Task: estimate the rev-vdW-DF2 result for CHC* → C2* + H* on the Al-terminated RuAl(100) surface.
Answer: length of the breaking C-H bond in the transition state 1.88 Å, imaginary frequency of the transition state (magnitude, rigid slab) 559 cm-1, net charge on the adsorbate at the saddle point (Bader partitioning) -2.49 e and ZPE correction to the forward barrier -0.12 eV

Task: estimate the rev-vdW-DF2 result for the reaction CH2CC* → CHCC* + H* on Al/Co-terminated CoAl(110).
Answer: length of the breaking C-H bond in the transition state 1.62 Å, imaginary frequency of the transition state (magnitude, rigid slab) 772 cm-1, net charge on the adsorbate at the saddle point (Bader partitioning) -1.61 e and ZPE correction to the forward barrier -0.14 eV

Q: What does rev-vdW-DF2 give for *CH2CHCCH → *CHCHCCH + *H over Mo(110)?
A: The length of the breaking C-H bond in the transition state is 1.61 Å, the imaginary frequency of the transition state (magnitude, rigid slab) is 1021 cm-1, the net charge on the adsorbate at the saddle point (Bader partitioning) is -1.76 e and the ZPE correction to the forward barrier is -0.15 eV.

Task: estimate the rev-vdW-DF2 result for the reaction Cu(iPr-amd)* → Cu(CH3CH(CH2)NC(CH3)NCH(CH3)CH3)* + H* on Al-terminated θ-CuAl2(001) precovered with 21.9 Cu per nm² (1.83 nm² cell, iPr-amd: N,N'-diisopropylacetamidinate) (remark: the surface itself rearranges; counts from the reactant's rearranged layer; the top may be too high, as its layer is in a higher form than the reactant's; the layer is metastable).
Answer: length of the breaking C-H bond in the transition state 1.76 Å, imaginary frequency of the transition state (magnitude, rigid slab) 881 cm-1, net charge on the adsorbate at the saddle point (Bader partitioning) -0.52 e and ZPE correction to the forward barrier -0.20 eV